1. (10-10)-oriented ThNb3O6 surface (#182): r²SCAN vacuum work function 3.11 eV
2. Y2NiIr (Fm-3m), (110) surface, no spin: r²SCAN vacuum work function 3.33 eV
3. TiW3 (Immm), (112) surface: r²SCAN vacuum work function 4.80 eV
4. Zr9S (Fddd), (113) surface: r²SCAN vacuum work function 3.36 eV